ordered Mg0.2Hg0.8Te (space group I-4, tetragonal), temperature: 300, mass of: Mg, mass: 200.6
functional: Boltzmann equation in the hybrid HSE06, with Mg's mass set to 200.6
wave-like tunneling fraction of κL at 300 K from the HSE06 Boltzmann transport equation with one element's atomic mass altered: 7.47 %
4ph share of the total scattering rate of heat-carrying phonons at 300 K (HSE06 phonon BTE, mass substitution on one element): 38.5 %
MFP above which phonons carry half of the heat at 300 K (HSE06 Boltzmann transport, mass of one element altered): 68.5 nm
κ_lat(300 K) along the a axis from the BTE with HSE06 force constants and mass substitution on one element: 1.26 W m⁻¹ K⁻¹
BTE-calculated LTC along the b axis at 300 K using the HSE06 hybrid functional with one element assigned a different mass: 1.26 W m⁻¹ K⁻¹
κph parallel to c at 300 K from the Peierls–Boltzmann equation at the HSE06 level, with one element assigned a different mass: 1.15 W m⁻¹ K⁻¹

SrNi4O8 (space group R-3m, rhombohedral)
functional: r2SCAN+U
Debye velocity vD: 3.62 km s⁻¹
maximum sound velocity over all directions: 7.61 km s⁻¹
slowest speed of sound in any crystal direction: 2.35 km s⁻¹
characteristic acoustic impedance of the polycrystalline material: 27.9 MRayl
Cahill minimum thermal conductivity κ_min at 300 K: 1.12 W m⁻¹ K⁻¹

Fe2SnS4 (space group Pnma), temperature: 300, grain: 50, mass of: Sn, mass: 28.1
functional: Boltzmann equation in r2SCAN, with Sn's mass set to 28.1
remark: without scattering by spins
phonon thermal conductivity along the b axis at T = 300 K from r²SCAN Boltzmann transport calculations with the mass of one atomic species modified: 0.97 W m⁻¹ K⁻¹
lattice thermal conductivity along the c axis at 300 K (BTE, r2SCAN, one element's mass modified): 1.16 W m⁻¹ K⁻¹
direction-averaged κL (50 nm grains, 300 K, r²SCAN phonon BTE, one element's mass changed): 0.84 W m⁻¹ K⁻¹

Hf2Pd3P3 (space group Pnma, orthorhombic)
functional: PBEsol
density: 10.13 g/cc
signed distance to the hull of all other phases (positive above): 71 meV per atom
D(EF): 0.40 per eV per atom

CaHgO2 (space group R-3m, rhombohedral)
functional: r2SCAN0, of the electrons alone, at long wavelengths
refractive index anisotropy (Δn): 0.239
refractive index (RI): 1.882

SrTi2Nb2O6 (space group P4/mmm, tetragonal)
functional: r2SCANh
total magnetic moment per atom: 0.00 Bohr magnetons per atom

Sc3TiNi4 (space group P4/mmm, tetragonal)
functional: r2SCAN
ΔEf: -0.44 eV atom⁻¹

YTa2N4 (space group Pnma, orthorhombic)
functional: r2SCAN
ΔEf: -1.49 eV atom⁻¹

Na5Tm4Si4O16F (space group I-4, tetragonal)
functional: BSE on r2SCAN
O K-edge linear dichroism: 0.77 Mb
E_CBM − E_peak for the first O K-edge XANES peak (BSE): -0.8 eV

Mn5Co6Al(100) slab (space group Cmmm, orthorhombic)
functional: r2SCAN
γ_surf: 2.41 J/m^2

Ba4Au3Si20(100) slab (space group Pm-3n, cubic)
functional: r2SCAN
γ_surf: 1.03 J/m^2

MgSn2Sb2 (space group Cmc21, orthorhombic)
functional: r2SCAN+rVV10
ΔEf: -0.03 eV atom⁻¹